* Li4Zn2GaSbS8 (C2): r2SCAN r2SCAN high-frequency relative permittivity 4.88
* LaHoSiO4Te (Pbcm): r2SCAN r2SCAN high-frequency relative permittivity 5.51
* monoclinic Cu2SiS3 (Cc): r2SCAN r2SCAN high-frequency relative permittivity 7.91
* BaAg2SnS4 (barium silver tin sulfide) (I222): r2SCAN r2SCAN high-frequency relative permittivity 5.95
* AlAsSe3 (C2/m): r2SCAN r2SCAN high-frequency relative permittivity 5.83
* beta-CsBiS2 (P21/c): r2SCAN r2SCAN high-frequency relative permittivity 5.14
* CuAlGe2N4 (Pc): r2SCAN r2SCAN high-frequency relative permittivity 5.85
* ilmenite magnesium titanium trioxide: r2SCAN r2SCAN high-frequency relative permittivity 4.38